r²SCAN run on Hf2ZnGa (Amm2) finished: calculated electronic band gap Eg with SOC included = 0.00 eV